Computed values

[r2SCAN+rVV10] Ba3Ga4O9 in P-1: calculated band-gap energy = 3.5 eV